Calculated properties

According to DD-RSH-CAM, the C_Zr defect in ordered Hf₀.₅Zr₀.₅O₂ [P2₁] (alloy with ordered site occupancies) (remark: the carriers may be the host's own; a charge may not be stable; a further charge may be stable) has a highest stable charge of 3 e.
At the r²SCAN with HSE06 band edges level, the Ir_Mg defect in normal spinel Al₂MgO₄ (remark: a further charge may be stable) shows a highest stable charge of 3 e and a lowest stable charge of -3 e.
According to DD-RSH-CAM, the Re_Si defect in tetragonal O₄SiZr [I4₁/amd] (remark: a further charge may be stable) has a highest stable charge of 3 e.
At the HSE level, the I_S defect in cubic ordered ZnSe₀.₂₅S₀.₇₅ [P4̄3m] (alloy with ordered site occupancies) (remark: this method missed its lab check) shows a highest stable charge of 1 e and a lowest stable charge of 0.00 e.
According to HSE, the Oᵢ defect in cubic ordered Mg₀.₂₅Zn₀.₇₅Se [P4̄3m] (alloy with ordered site occupancies) (remark: a lower state may be missing; this method missed its lab check) has a highest stable charge of 1 e and a lowest stable charge of -2 e.
At the DD-RSH-CAM level, the P_N defect in anosovite-type N₅Ta₃ (8f site, 4-fold Ta coordination, ⟨d⟩ = 2.12 Å) (remark: a further charge may be stable) shows a highest stable charge of 6 e and a lowest stable charge of 0.00 e.
At the DD-RSH-CAM level, As on Se's site in MgZn7Se8 [F-43m] (an ordered alloy, on the 16e site with 4 Zn neighbours at a mean 2.47 Å) (remark: a charge may not be stable; a further charge may be stable; this method missed its lab check) shows a highest stable charge of 3 e and a lowest stable charge of -1 e.
At the r²SCAN with HSE06 band edges level, the Fe_Al defect in cubic ordered In₀.₂₅Al₀.₇₅As [P4̄3m] (alloy with ordered site occupancies) (remark: this method missed its lab check) shows a highest stable charge of 0.00 e and a lowest stable charge of -1 e.